Computed values

Task: estimate the DFT (r2SCAN) result for CaTl<sub>2</sub>P<sub>4</sub>O<sub>12</sub> (I-4).
Answer: computed band-gap energy 4.91 eV

Task: estimate the hybrid DFT (HSE06) result for TmNdH<sub>2</sub>Br<sub>4</sub> (P-6m2) (remark: 4f levels left out).
Answer: computed band-gap energy 4.35 eV